Computed values

1. Ba3ZnO4 (R-3c), (11-20) surface: r²SCAN surface energy 0.75 J/m2
2. TiVB4 (P6/mmm), (10-12) surface: r²SCAN surface energy 2.65 J/m2
3. Ca3CdO4 (Pm-3m), (210) surface: r²SCAN surface energy 1.24 J/m2
4. orthorhombic YZr₂N₃ (Immm, orthorhombic), (010)-oriented surface: r²SCAN surface energy 1.39 J/m2
5. In3Sn10Bi3 (P-62m), (11-21) surface: r2SCAN+rVV10 (remark: perhaps lowered by a distortion) surface energy 0.43 J/m2
6. cubic NaSr₃ (Pm-3m, cubic), (100)-oriented surface: r²SCAN surface energy 0.32 J/m2
7. tetragonal Zn₂GeSe₄ (I-42m, tetragonal), (100)-oriented surface: r²SCAN surface energy 0.38 J/m2
8. rhombohedral Mn₃Co₃Ga₂ (R3m, rhombohedral), (11-26)-oriented surface: r²SCAN surface energy 2.20 J/m2
9. monoclinic Be₂Si₂As₃P (C2, monoclinic), (210)-oriented surface: r²SCAN surface energy 1.10 J/m2
10. HgGa2GeAs4 (I-42m), (102) surface: r2SCAN+rVV10 surface energy 0.72 J/m2
11. monoclinic AgCd₃Cl₈ (C2/m, monoclinic), (20-1)-oriented surface: r2SCAN+rVV10 surface energy 0.11 J/m2
12. Pd2Zn (Pnma), (101) surface: r²SCAN surface energy 1.57 J/m2
13. tetragonal Sb₂OTe₂ (P4/nmm, tetragonal), (100)-oriented surface: r2SCAN+rVV10 surface energy 0.13 J/m2
14. GeMo2O8 (P2/c), (011) surface: r²SCAN surface energy 0.18 J/m2
15. LiNd2OsO6 (P21/c), (011) surface: r²SCAN surface energy 1.12 J/m2
16. triclinic K₂GeSe₃ (P-1, triclinic), (101)-oriented surface: r2SCAN+rVV10 surface energy 0.21 J/m2
17. ferroelectric strontium bismuth niobate, (311)-oriented surface: r2SCAN+rVV10 surface energy 1.10 J/m2
18. orthorhombic Nd₂Co₃Al₉ (Cmcm, orthorhombic), (100)-oriented surface, NSP calculation: r²SCAN surface energy 1.58 J/m2
19. orthorhombic ErYAl₂O₆ (Pmc2₁, orthorhombic), (201)-oriented surface: r²SCAN surface energy 1.91 J/m2
20. tetragonal MnRhZn₆ (P4/mmm, tetragonal), (112)-oriented surface: r²SCAN surface energy 1.15 J/m2
21. trigonal Rb₃NaCr₂O₈ (P-3m1, trigonal), (0001)-oriented surface, NSP calculation: r²SCAN surface energy 0.34 J/m2
22. monoclinic BaRh₂Si₂ (P2₁/c, monoclinic), (100)-oriented surface: r²SCAN surface energy 1.26 J/m2
23. rhombohedral NbMo₄ (R-3m, rhombohedral), (01-12)-oriented surface: r²SCAN surface energy 3.18 J/m2
24. monoclinic Ba₃Sn₂N₂ (P2₁/m, monoclinic), (30-1)-oriented surface: r²SCAN surface energy 0.53 J/m2
25. Sb5Se (Cm), (310) surface: r²SCAN surface energy 0.20 J/m2
26. cubic SrPtGe (P2₁3, cubic), (502)-oriented surface: r2SCAN+rVV10 (remark: perhaps lowered by a distortion) surface energy 1.19 J/m2
27. rhombohedral ordered CaTe₀.₂₅Se₀.₇₅ (R3m, rhombohedral), (11-20)-oriented surface: r²SCAN surface energy 0.45 J/m2
28. Si2BP (P-4m2), (110) surface: r²SCAN surface energy 1.71 J/m2
29. tetragonal AgCuAl₂Se₄ (I-42m, tetragonal), (102)-oriented surface: r²SCAN surface energy 0.40 J/m2
30. orthorhombic Cs₂CaSe₂ (Ibam, orthorhombic), (211)-oriented surface: r2SCAN+rVV10 surface energy 0.35 J/m2
31. hexagonal TbCd₃ (P6₃/mmc, hexagonal), (21-30)-oriented surface: r²SCAN surface energy 0.97 J/m2
32. hexagonal LuHgIn (P6₃mc, hexagonal), (10-13)-oriented surface: r²SCAN surface energy 1.09 J/m2